AlPS2Te2 [C2] by DFT-HSE06 -> calculated band gap E$_{g}$ 1.05 eV
strontium niobium oxide SrNbO$_{3}$ [P4/mbm] by DFT (LDA) -> calculated band gap E$_{g}$ 0.00 eV
HfGeSi4N8 [Pm] by DFT-PBE -> calculated band gap E$_{g}$ 2.92 eV
rock-salt titanium mononitride, uniaxially strained by +1% along [111] by DFT (LDA) -> calculated band gap E$_{g}$ 0.00 eV; vs measured: unstrained TiN (rock-salt (B1), Fm-3m): band gap = 0 eV (a metal, no gap)
moissanite-6H (silicon carbide), ε$_{biax}$ = +4.5% in the (0001) plane by revPBE -> calculated band gap E$_{g}$ 1.73 eV; vs measured: unstrained SiC (6H, P63mc): band gap = 3.0 eV (300 K)
GeSiCSn [P3m1], +2.4% biaxial strain in the (0001) plane by DFT-PBEsol -> calculated band gap E$_{g}$ 0.00 eV
CdPbSe$_{2}$O$_{6}$ [Pm] by PBE0@PBE -> calculated band gap E$_{g}$ 4.80 eV
HgSnSTe [Pmm2], using the PbHgSTe cell parameters by DFT (LDA) -> calculated band gap E$_{g}$ 0.00 eV
Nb2W2Mo [C2/m], -3% biaxial strain in the (001) plane, other dimensions held by DFT-PBEsol -> calculated band gap E$_{g}$ 0.00 eV
LuSiGeNbO$_{8}$ [I-4m2], 8 GPa by HSE06+D3(BJ)-ATM -> calculated band gap E$_{g}$ 4.58 eV
Sn3GeO4 [Cm] by PBE0 -> calculated band gap E$_{g}$ 1.63 eV
Cd2Mg2S3Te [P3m1] by DFT-HSE06 -> calculated band gap E$_{g}$ 1.28 eV
IrCoNi2Si8 [Cm] by AM05 -> calculated band gap E$_{g}$ 0.00 eV
TaMoSeTe3 [P-3m1] by optB88-vdW -> calculated band gap E$_{g}$ 0.00 eV
GeCSi$_{6}$ [R3], ε$_{biax}$ = -1% in the (0001) plane by DFT-PBE -> calculated band gap E$_{g}$ 0.00 eV
Ta2Nb3N5 [C2/m] by AM05 -> calculated band gap E$_{g}$ 0.00 eV